Computed values

Task: estimate the PET-MAD-S 1.6 (machine-learned potential) result for hafnium on the yttrium site in CrB-type yttrium monosilicide (on 1 of 16 sublattice sites).
Answer: substitution energy 0.73 eV

Q: What does r2SCAN+D3(BJ) give for monoclinic WSSe in Pm?
A: The lattice constant a is 5.595 Å, the lattice constant b is 3.232 Å and the lattice constant c is 12.79 Å.

Q: What does DFT (PBEsol) give for hexagonal YPdAs in P63mc?
A: The density of states within about 0.2 eV of the Fermi level is 0.209 states/eV per atom, the shear modulus (Hill average) is 47.09 GPa, the Young's modulus (Hill average) is 124.0 GPa, the elastic constant C11 is 210.9 GPa, the elastic constant C12 is 126.0 GPa and the elastic constant C13 is 66.69 GPa.

Q: What does DFT (r2SCAN) give for a (001)-oriented monoclinic thallium(I) metaphosphate surface in P21/c (thickness t = 6.0 Å)?
A: The ionization energy is 7.07 eV.

Q: What does DFT (r2SCAN) give for vanadium on the aluminum site in B2 cobalt monoaluminide in Pm-3m (on 1 of 16 sublattice sites)?
A: The density of states within about 0.4 eV of the Fermi level is 0.607 states/eV per atom.

Q: What does r2SCAN+rVV10 give for tetragonal K3Cu2F7 in I4/mmm?
A: The density of states within about 0.4 eV of the Fermi level is 0.179 states/eV per atom, the spin polarisation near the Fermi level is -99.05 % and the largest spin moment on one atom is 0.775 μB.

Task: estimate the PET-OMat-S (machine-learned potential) result for magnesium on the indium site in rhombohedral Ag6InAl in R-3 (on 1 of 4 sublattice sites).
Answer: substitution energy -0.40 eV

Task: estimate the DFT (LDA) result for monoclinic As2Sb2Te2Se in P21/m (remark: doubtful: it includes the strain energy of another functional's geometry).
Answer: formation energy -0.03 eV/atom

Task: estimate the vdW-DF2 result for tetragonal Pt3NiAl4 in P4/mmm.
Answer: density of states within about 0.4 eV of the Fermi level 0.373 states/eV per atom

Task: estimate the hybrid DFT (HSE06) result for a (001)-oriented orthorhombic YAgSe2 surface in P212121 (thickness t = 20.4 Å).
Answer: theoretical smallest direct gap 2.127 eV

Task: estimate the hybrid DFT (HSE06) result for tetragonal Ba2As in I4/mmm.
Answer: density of states within about 0.4 eV of the Fermi level 0.436 states/eV per atom

Q: What does DFT (r2SCAN) give for a (010)-oriented orthorhombic Cd2HgTe3 surface in Imm2 (thickness t = 13.8 Å)?
A: The ionization energy is 5.28 eV.

Q: What does DFT (PBEsol) give for a neutral lanthanum vacancy defect (site 2 of 2) in orthorhombic La3ScO6 in Amm2 (pure-element reservoirs, 30-atom supercell)?
A: The formation energy is 12.99 eV.

Q: What does DFT (LDA) give for the (010) surface of GaAl4PAs4 in Imm2 (10.0 Å film)?
A: The ionization energy is 5.50 eV.

Q: What does SevenNet-l3i5 (machine-learned potential) give for cubic LiAl3Cu12 in Im-3m?
A: The formation energy is -0.17 eV/atom.

Q: What does hybrid DFT (HSE06) give for a (001)-oriented tetragonal YRe4Si2 surface in P42/mnm (thickness t = 6.2 Å)?
A: The work function is 4.73 eV.